First-principles data

* clean GaN(0001)-2×2 with Ga adatoms, neutral Sb atom on N's site, 1.05 nm² cell: r2SCAN+rVV10 (remark: this method missed its lab check; includes a rearrangement of the surface) E_seg, 6th → 4th layer (negative if favorable) -0.83 eV
* AlN(0001) under H coverage, neutral Sb atom on N's site, three-quarter H coverage of the outermost atoms, 1.00 nm² cell: r2SCAN+rVV10 (remark: this method missed its lab check; includes a rearrangement of the surface) segregation energy from the sixth atomic layer to the fourth atomic layer (negative if favourable) -0.91 eV